{"formula": "indium monoantimonide", "sg": "F-43m, cubic", "case": "APB on (110), after a lateral shift from the ideal structure", "xc": "r2SCAN", "remark": "not checked against measurements", "fault energy [mJ/m²]": 223}
{"formula": "indium monoarsenide", "sg": "F-43m, cubic", "case": "intrinsic stacking fault (ISF) on (111), n = 10×10²⁰ cm⁻³", "xc": "PBEsol on r2SCAN geometries", "remark": "not checked against measurements", "fault energy [mJ/m²]": 44.3}
{"formula": "cadmium monosulfide", "sg": "F-43m, cubic", "case": "shifted antiphase boundary (APB) on the (110) plane, after a lateral shift from the ideal structure", "xc": "LDA on r2SCAN geometries", "remark": "not checked against measurements", "fault energy [mJ/m²]": 406}
{"formula": "InN", "sg": "P63mc", "case": "I2 stacking fault on (0001), with 2×10²⁰ free electrons per cm³", "xc": "PBEsol on r2SCAN geometries", "remark": "not checked against measurements", "fault energy [mJ/m²]": 66.9}
{"formula": "GaAs", "sg": "F-43m", "case": "antiphase boundary on (110), after sliding sideways from the ideal structure, with 2×10²⁰ free electrons per cm³", "xc": "HSE06 on r2SCAN geometries", "remark": "not checked against measurements; the cell has little or no gap", "fault energy [mJ/m²]": 487}
{"formula": "carborundum", "sg": "F-43m, cubic", "case": "APB on (110), after in-plane rigid-body translation from the ideal structure, hole concentration 10×10²⁰ cm⁻³", "xc": "r2SCAN", "remark": "not checked against measurements", "fault energy [mJ/m²]": 1991}
{"formula": "aluminium antimonide", "sg": "F-43m, cubic", "case": "APB on (110), n = 10×10²⁰ cm⁻³", "xc": "r2SCAN", "remark": "not checked against measurements", "fault energy [mJ/m²]": 403}
{"formula": "intrinsic fault in the (111) stacking of a random fcc Cu0.833Al0.167 alloy", "case": "in the absence of segregation", "xc": "PBEsol on r2SCAN geometries", "remark": "the same calculation in r2SCAN missed its lab check", "fault energy [mJ/m²]": -17.2}
{"formula": "gallium mononitride", "sg": "P6_3mc, hexagonal", "case": "four-layer ABC-stacked (cubic) inclusion on (0001), for the two interfaces together", "xc": "PBEsol on r2SCAN geometries", "remark": "not checked against measurements", "fault energy [mJ/m²]": 88.9}
{"formula": "metallic silver", "sg": "Fm-3m, cubic", "case": "coherent twin boundary with (111) as the twin plane", "xc": "PBEsol on r2SCAN geometries", "remark": "not checked against measurements", "fault energy [mJ/m²]": 12.5}
{"formula": "intrinsic fault in the (111) stacking of a random fcc Cu0.25Au0.75 alloy", "case": "in the absence of segregation", "xc": "PBEsol on r2SCAN geometries", "remark": "the same calculation in r2SCAN missed its lab check", "fault energy [mJ/m²]": 47.9}
{"formula": "BAs", "sg": "F-43m", "case": "intrinsic stacking fault on (111)", "xc": "r2SCAN with an RPA correction", "fault energy [mJ/m²]": 61.6}
{"formula": "titanium disilicide", "sg": "Fddd, orthorhombic", "case": "stacking fault with (001) as the fault plane, R = 1/4[110], b < a < c setting", "xc": "r2SCAN", "remark": "this method missed its lab check", "fault energy [mJ/m²]": 186}
{"formula": "aluminium arsenide", "sg": "F-43m, cubic", "case": "APB on (110), after a lateral shift from the ideal structure", "xc": "HSE06 on r2SCAN geometries", "remark": "not checked against measurements", "fault energy [mJ/m²]": 927}
{"formula": "copper", "sg": "Fm-3m, cubic", "case": "intrinsic stacking fault (ISF) on (111), 3% out-of-plane compression, with work against the resulting constant stress counted in the energy", "xc": "PBEsol on r2SCAN geometries", "remark": "not checked against measurements", "fault energy [mJ/m²]": 58.6}
{"formula": "rhenium", "sg": "P6_3/mmc, hexagonal", "case": "I2 stacking fault on (0001)", "xc": "RPBE on r2SCAN geometries", "remark": "not checked against measurements", "fault energy [mJ/m²]": 200}